Computed values

Task: estimate the HSE06@PBE result for MgZnSiO4 (space group No. 12).
Answer: calculated smallest valence-to-conduction band gap at the same k-point 5.318 eV